Calculated properties

When Ti-substituted Rh(100) (one host atom replaced in the top layer) is calculated with rev-vdW-DF2, the Ti z-coordinate relative to the top atoms of the clean slab (positive towards vacuum) is 0.01 angstrom, the Ti off-centering distance is 0.01 angstrom, the shortest d(Ti–Rh) is 2.61 angstrom, the net charge on titanium (Bader partitioning) is 1.29 e and the largest atomic displacement in the host lattice is 0.04 angstrom.
We ran rev-vdW-DF2 on one Ti-for-Si substitution 0.4 Å deep in NbSi$_{2}$(10$\bar{1}$2) with Si termination and found that its Ti z-coordinate relative to the top atoms of the clean slab (positive towards vacuum) is -0.16 angstrom, its Ti off-centering distance is 0.27 angstrom, its shortest d(Ti–Si) is 2.62 angstrom, its shortest d(Ti–Nb) is 2.69 angstrom, its net charge on titanium (Bader partitioning) is 0.82 e and its largest atomic displacement in the host lattice is 0.37 angstrom.
When Ti incorporated at one Si lattice site in the surface plane of NiSi(111) with mixed Ni–Si termination (axes chosen so that b < a < c) is calculated with rev-vdW-DF2, the Ti z-coordinate relative to the top atoms of the clean slab (positive towards vacuum) is 0.02 angstrom, the Ti off-centering distance is 0.37 angstrom, the shortest d(Ti–Ni) is 2.35 angstrom, the shortest d(Ti–Si) is 2.63 angstrom, the net charge on titanium (Bader partitioning) is 1.21 e and the largest atomic displacement in the host lattice is 0.48 angstrom.
We ran rev-vdW-DF2 on Ti substituting for one Si atom in the outermost atomic layer of Si-terminated NiSi$_{2}$(111) (off-site relaxation of Ti) and found that its Ti z-coordinate relative to the top atoms of the clean slab (positive towards vacuum) is -2.15 angstrom, its Ti off-centering distance is 2.15 angstrom, its shortest d(Ti–Si) is 2.48 angstrom, its shortest d(Ti–Ni) is 2.70 angstrom, its net charge on titanium (Bader partitioning) is 1.09 e and its largest atomic displacement in the host lattice is 0.27 angstrom.